First-principles data

| crystal | space group | case | functional | remark | result |
|---|---|---|---|---|---|
| YIn2N3 | P-3m1 | - | r²SCAN+rVV10 | - | mean atomic volume 13.2 Å³/atom |
| MgCdSe2 | R3m | - | DFT (LDA) | without LO-TO splitting | highest-frequency Γ mode without LO–TO splitting 286 cm⁻¹ |
| SnGeSe4 | P2/m | -3% biaxial strain in the (100) plane | PBE+D3(BJ) | doubtful | DOS within ~0.2 eV of EF 0.169 states/eV per atom; E(ε) − E(0) 17.28 meV per atom |
| Mo2SSe3 | P3m1 | - | rev-vdW-DF2 | doubtful: it includes the strain energy of another functional's geometry | formation energy from the elements -0.72 eV/atom |